We ran PBEsol on intermetallic Ru₂CuAl₆ in C2/m, No. 12 (+1.5% shear deformation between [010] and [100]) (remark: doubtful) and found that its shear stress is 1.998 GPa.
We ran PBE on intermetallic CuCo₃ in P-6m2, No. 187 (+2.25% shear deformation between [1-100] and [0001]) (remark: doubtful) and found that its shear stress is 1.504 GPa.
When intermetallic PdAuSn₈ in C222, No. 21 (+3.38% shear deformation between [001] and [100]) is calculated with PBE, the shear stress is 0.894 GPa.
We ran PBE on Ga₂NAs in P3m1, No. 156 (+1.5% shear deformation between [11-20] and [1-100]) and found that its shear stress is 0.382 GPa.